According to HSE06-D3(BJ)//r2SCAN+rVV10, the etch step (*O)2SiF(OH) + HCl(g) → (*O)2SiClF + H2O(g) (HCl replacing OH) on OH-terminated a-SiO2, 4.1 OH/nm² (initial bond lengths at one Si site: Si–F 1.59 Å, Si–O 1.59, 1.61, 1.63 Å, cell area 1.45 nm²) (remark: not checked against measurements; one patch of a glass that a learned potential made; one site of one small amorphous model; the reference surface relaxed to a lower form; the surface is metastable, as it has a lower form) has an E_ads before reaction (negative = bound) of -0.49 eV.
According to HSE06-D3(BJ)//r2SCAN+rVV10, the reaction Si2Cl6(g) → Si2Cl5* + Cl* (dissociative adsorption) at the two atoms of one dimer (bare Ge and bare Ge) on otherwise H-terminated Ge(001)-(2×1) (cell cross-section 2.56 nm² parallel to the surface) (remark: not checked against measurements) has an E_ads before reaction (negative = bound) of -0.77 eV and a reaction energy relative to the separated reactants of -2.23 eV.